Simulation summary

1. β-Ge3N4 in P63/m, C substituting for N (site 2 of 2), 1 in 16: HSE06@PBE (remark: doubtful) computed maximum bandgap in the neighbourhood of the Fermi energy 1.794 eV
2. 3R-MoS2 in R3m, sheet, 3 layers: non-SCC DFTB+LJ (tight binding) harmonic average of the effective mass of holes over crystal directions 0.611 m₀
3. pyrochlore cadmium pyrotantalate, V_Cd⁰, calculated in a cell of 44 atoms: GGA-PBE average outward displacement of the defect's nearest neighbors 0.413 Å, displacement d_max of the most displaced host atom 0.415 Å
4. Ga2AlAsSb2 in F222: r²SCAN DOS within ~0.4 eV of EF 0.343 states/eV per atom
5. MoWS₃Se in No. 8, free-standing 2D crystal, 2L: r²SCAN+D3(BJ) computed bandgap energy 1.08 eV
6. SiO2 in I-4, (110) surface, 12.5 Å film: GGA-PBEsol computed bandgap energy 3.72 eV [lab value: bulk SiO2 (phase not stated): band gap 9.0 eV (indirect)]
7. BiBr3 in C2/m, sheet, 1 layer: r²SCAN+D3(BJ) conduction-band effective mass 0.54 m₀
8. niobium(III) nitride (NbN) in No. 109: HSE06@PBE computed bandgap energy 0.91 eV [lab value: NbN (δ, cubic, Fm-3m): band gap 0 eV (a metal, no gap)]
9. InAlPAs in Pmm2, neutral As-on-In antisite, 32-atom cell, from the pure elements: GGA-PBE formation energy 1.63 eV
10. In2Ga2SSe3 in P3m1, As substituting for Se (site 2 of 3), 16.7% As: PBE+D3(BJ) a 3.892 Å, c-axis length 15.75 Å, mean dopant–neighbour distance over the 3 closest atoms 2.392 Å, relative change in volume per atom -0.526 %
11. tungsten titanium oxide (WTiO₄) in No. 51, (100) slab, 7.9 Å thick: GGA-PBEsol surface energy per unit area 1.06 J/m2
12. Sn₂HfGeO₈ in No. 6, V_Sn⁰ (site 1 of 2), calculated in a cell of 24 atoms: GGA-PBE (remark: doubtful) net spin magnetic moment per cell 3.996 μB